Q: What does optB88-vdW give for Ba₃CaO₆Sr₂ in P6̄2m (remark: doubtful: it includes the strain energy of another functional's geometry)?
A: The energy of formation is -3.02 eV/atom.